Zr3GeN (Cmcm) / r²SCAN / electrons per atom (filled shells, Zr 4d) 2.9 / band centre from the Fermi level (filled shells, Zr 4d) -2.20 eV / electrons per atom (filled shells, Ge 4s) 1.3 / band centre from the Fermi level (filled shells, Ge 4s) -9.00 eV / electrons per atom (filled shells, Ge 4p) 3.1 / band centre from the Fermi level (filled shells, Ge 4p) -2.78 eV
Pu₂O₂(CN₂) (P3̄m1) / r²SCAN / electrons per atom (filled shells, Pu 6d) 1.2 / band centre from the valence band top (filled shells, Pu 6d) -5.35 eV / electrons per atom (filled shells, Pu 5f) 5.2 / band centre from the valence band top (filled shells, Pu 5f) -0.69 eV / electrons per atom (filled shells, C 2p) 1.9 / band centre from the valence band top (filled shells, C 2p) -7.12 eV
Eu(H₂PO₄)₂ (P1) / r2SCAN+rVV10 / electrons per atom (filled shells, Eu 5d) 0.7 / band centre from the valence band top (filled shells, Eu 5d) -8.06 eV / electrons per atom (filled shells, Eu 4f) 7.0 / band centre from the valence band top (filled shells, Eu 4f) -0.07 eV / electrons per atom (filled shells, H 1s) 0.1 / band centre from the valence band top (filled shells, H 1s) -9.55 eV
NiRuF₆ (R3̄) / r2SCAN+U / electrons per atom (filled shells, Ni 3d) 8.1 / band centre from the valence band top (filled shells, Ni 3d) -3.50 eV / electrons per atom (filled shells, Ru 4d) 5.6 / band centre from the valence band top (filled shells, Ru 4d) -3.97 eV / electrons per atom (filled shells, F 2p) 5.6 / band centre from the valence band top (filled shells, F 2p) -5.01 eV
Ba2SrRhO6 (Fm-3m) / r²SCAN / electrons per atom (filled shells, Ba 5p) 5.9 / band centre from the valence band top (filled shells, Ba 5p) -11.30 eV / electrons per atom (filled shells, Rh 4d) 6.3 / band centre from the valence band top (filled shells, Rh 4d) -4.84 eV / electrons per atom (filled shells, O 2p) 5.1 / band centre from the valence band top (filled shells, O 2p) -1.82 eV
La₃Ga (Pm3̄m) / r²SCAN / electrons per atom (filled shells, Ga 4p) 2.1 / band centre from the Fermi level (filled shells, Ga 4p) -1.21 eV
EuTmCuS₃ (Cmcm) / r²SCAN / electrons per atom (filled shells, S 3p) 4.7 / band centre from the valence band top (filled shells, S 3p) -4.39 eV
V₄Al₂CN (P3̄m1) / r²SCAN / electrons per atom (filled shells, V 3d) 3.8 / band centre from the Fermi level (filled shells, V 3d) -2.61 eV / electrons per atom (filled shells, Al 3p) 2.3 / band centre from the Fermi level (filled shells, Al 3p) -3.62 eV / electrons per atom (filled shells, C 2p) 3.2 / band centre from the Fermi level (filled shells, C 2p) -4.66 eV
Ba3Rh6PtB2 (R-3m) / r²SCAN / electrons per atom (filled shells, B 2p) 2.3 / band centre from the Fermi level (filled shells, B 2p) -3.98 eV
PbPdP₂O₇ (Pnma) / r²SCAN / electrons per atom (filled shells, P 3p) 1.1 / band centre from the valence band top (filled shells, P 3p) -7.33 eV / electrons per atom (filled shells, O 2p) 5.0 / band centre from the valence band top (filled shells, O 2p) -5.05 eV
LiCaIrH6 (F-43m) / r²SCAN / electrons per atom (filled shells, Ir 5d) 8.2 / band centre from the valence band top (filled shells, Ir 5d) -1.05 eV / electrons per atom (filled shells, H 1s) 1.3 / band centre from the valence band top (filled shells, H 1s) -2.13 eV
Rb₃(B₁₂H₁₂)Cl (R3̄m) / r²SCAN / electrons per atom (filled shells, Rb 4p) 6.0 / band centre from the valence band top (filled shells, Rb 4p) -8.92 eV / electrons per atom (filled shells, B 2p) 2.5 / electrons per atom (filled shells, H 1s) 1.0 / band centre from the valence band top (filled shells, H 1s) -2.87 eV / electrons per atom (filled shells, Cl 3p) 5.8